According to DFT-HSE06, Sb substituting for Zn in orthorhombic ZnSiN2 (Pna21) (1 in 8) has a calculated widest gap near the Fermi level of 1.303 eV, a calculated gap between filled and empty levels of 1.303 eV, a net spin moment of the cell of 1 μB and a largest spin moment on one atom of 0.189 μB.

At the DFT-HSE06 level, bromine at the phosphorus position (Br_P) in chalcopyrite ZnSnP2 (substituted fraction x = 1/16) (remark: doubtful: this method may have relaxed the cell to another structure than the given one) shows a calculated widest gap near the Fermi level of 1.170 eV and a calculated gap between filled and empty levels of 1.170 eV. Experimentally, undoped ZnSnP2 (I-42d) has a band gap of 1.66 eV.